Calculated properties

[RPBE] Al2 As3 Bi1 Ga2 (Pm), +0.5% uniaxial strain along [100]: elastic strain energy = 0.175 meV per atom, uniaxial stress (+ tensile, − compressive) = 0.408 GPa
[PET-OMat-S (machine-learned potential)] Ge4 Ni2 Pd1 Pt1 (Pm), +2% biaxial strain in the (001) plane: elastic strain energy = 5.985 meV per atom, average in-plane normal stress (+ tensile, − compressive) = 2.988 GPa
[GGA-PBE] Ni3 Pt1 Si4 (Pm), +2.4% biaxial strain in the (010) plane (remark: doubtful): elastic strain energy = 9.044 meV per atom
[PBE+D4] Al2 Ga1 In1 N4 (Cm), +3% uniaxial strain along [001]: elastic strain energy = 8.589 meV per atom, uniaxial stress (+ tensile, − compressive) = 7.591 GPa